First-principles data

Q: What does rev-vdW-DF2 give for solid Sn(C7H15N2O)2 (C7H15N2O has SMILES CN(C)C([O-])=NC(C)(C)C) (molecular crystal, space group P-1, 2 formula units per primitive cell)?
A: The ⟨Sn–O⟩ is 2.228 Å, the ⟨Sn–N⟩ is 2.357 Å, the closest approach of carbon and hydrogen atoms in different molecules is 2.72 Å, the shortest intermolecular H···H distance is 2.17 Å, the closest approach of oxygen and hydrogen atoms in different molecules is 2.51 Å and the closest approach of tin and carbon atoms in different molecules is 4.30 Å.